polycrystalline θ-CuAl2 interconnect line with a 1 nm nonconducting liner, trench twice as deep as wide, 295 K, diffuse walls, grains as long as the conductor is wide
functional: r²SCAN + a Boltzmann-Landauer line model
remark: not checked against measurements; some of the line model's inputs missed their lab checks; the comparison may favor copper; the grain boundaries' resistance may not be converged
resistance normalised to a Cu line with a 2 nm liner, 10 nm wide trench: 1.44
resistance normalised to a Cu line with a 2 nm liner, 20 nm wide trench: 2.08
resistance normalised to a Cu line with a 2 nm liner, 50 nm wide trench: 2.63